We ran r2SCAN on a near-interface O vacancy at SiO2 on fully relaxed Si0.25Ge0.75(001) (0.4 Å deep in Si0.25Ge0.75, measured from interface 2, 2-fold coordinated by Si) (remark: one site in one model; shallow levels aren't counted) and found that its stable charge from the valence band maximum to the conduction band minimum of Si0.25Ge0.75 is 0.00 e.